Computed values

W diffusion along the Σ17 (530)[001] symmetric tilt grain boundary in bcc Mo / r2SCAN (remark: this method missed its lab check) / activation energy Q for diffusion parallel to [001], incl. any defect formation: 2.70 eV / activation energy Q for diffusion parallel to [3-50], incl. any defect formation: 3.04 eV